At the r2SCAN meta-GGA level, HfTi6In5 [Immm] shows a mean Bader basin volume (Hf) of 20.3 Å³, a mean Bader basin volume (Ti) of 14.5 Å³ and a mean Bader basin volume (In) of 25.2 Å³.

According to r²SCAN+rVV10, Br$_8$Ga$_2$Mg [#15] has a mean Bader basin volume (Mg) of 6.0 Å³, a mean Bader basin volume (Ga) of 12.6 Å³ and a mean Bader basin volume (Br) of 37.5 Å³.

According to r²SCAN+rVV10, CdCs$_2$LiSb$_2$ [#72] has a mean Bader basin volume (Cs) of 41.4 Å³, a mean Bader basin volume (Li) of 4.3 Å³, a mean Bader basin volume (Cd) of 24.0 Å³ and a mean Bader basin volume (Sb) of 51.4 Å³.

According to r2SCAN meta-GGA, Bi(TeO3)F [Pca21] has a mean Bader basin volume (Bi) of 17.2 Å³, a mean Bader basin volume (Te) of 17.6 Å³, a mean Bader basin volume (O) of 14.1 Å³ and a mean Bader basin volume (F) of 14.1 Å³.

According to r²SCAN+rVV10, ZrAtBr3 [Cc] has a mean Bader basin volume (Zr) of 13.6 Å³, a mean Bader basin volume (At) of 51.9 Å³ and a mean Bader basin volume (Br) of 37.7 Å³.

According to r²SCAN+rVV10, C17H14F3N3O2S [P-1] has a mean Bader basin volume (C) of 10.1 Å³, a mean Bader basin volume (H) of 5.8 Å³, a mean Bader basin volume (O) of 18.4 Å³, a mean Bader basin volume (N) of 13.7 Å³, a mean Bader basin volume (S) of 5.6 Å³ and a mean Bader basin volume (F) of 15.2 Å³.

According to r2SCAN meta-GGA, Co$_4$Ga$_3$Ge [#123] has a mean Bader basin volume (Co) of 11.7 Å³, a mean Bader basin volume (Ga) of 11.5 Å³ and a mean Bader basin volume (Ge) of 12.6 Å³.

According to r2SCAN meta-GGA, Ba3Sr2Al5Sn [P-6m2] has a mean Bader basin volume (Ba) of 29.7 Å³, a mean Bader basin volume (Sr) of 24.9 Å³, a mean Bader basin volume (Al) of 28.7 Å³ and a mean Bader basin volume (Sn) of 62.8 Å³.

According to r2SCAN meta-GGA, Ag$_5$CuZn$_2$ [#38] has a mean Bader basin volume (Cu) of 13.7 Å³, a mean Bader basin volume (Ag) of 17.1 Å³ and a mean Bader basin volume (Zn) of 13.3 Å³.

At the r²SCAN+rVV10 level, As$_3$La$_6$P$_2$Se [#12] shows a mean Bader basin volume (La) of 22.8 Å³, a mean Bader basin volume (As) of 35.1 Å³, a mean Bader basin volume (P) of 33.6 Å³ and a mean Bader basin volume (Se) of 33.6 Å³.

According to r²SCAN+rVV10, Cs3Rb3CdI8 [R-3m] has a mean Bader basin volume (Cs) of 41.0 Å³, a mean Bader basin volume (Rb) of 30.4 Å³, a mean Bader basin volume (Cd) of 19.5 Å³ and a mean Bader basin volume (I) of 57.8 Å³.

According to r2SCAN meta-GGA, Sr2Pt4InAl3 [P-4m2] has a mean Bader basin volume (Sr) of 17.9 Å³, a mean Bader basin volume (Pt) of 31.5 Å³, a mean Bader basin volume (In) of 19.3 Å³ and a mean Bader basin volume (Al) of 8.2 Å³.

According to r²SCAN+rVV10, N$_2$Te$_3$Y$_4$ [#52] has a mean Bader basin volume (Y) of 15.8 Å³, a mean Bader basin volume (N) of 18.3 Å³ and a mean Bader basin volume (Te) of 43.9 Å³.

At the r2SCAN meta-GGA level, Ba2BiV3O11 [P21/c] shows a mean Bader basin volume (Ba) of 24.1 Å³, a mean Bader basin volume (Bi) of 17.4 Å³, a mean Bader basin volume (V) of 7.6 Å³ and a mean Bader basin volume (O) of 15.9 Å³.

At the r²SCAN+rVV10 level, C$_{12}$H$_{16}$N$_2$O$_5$S [#2] shows a mean Bader basin volume (C) of 9.0 Å³, a mean Bader basin volume (H) of 5.6 Å³, a mean Bader basin volume (O) of 17.4 Å³, a mean Bader basin volume (N) of 15.2 Å³ and a mean Bader basin volume (S) of 5.6 Å³.

According to r²SCAN+U+rVV10, Cl$_6$InKV [#163] has a mean Bader basin volume (K) of 21.6 Å³, a mean Bader basin volume (In) of 13.7 Å³, a mean Bader basin volume (V) of 11.3 Å³ and a mean Bader basin volume (Cl) of 32.3 Å³.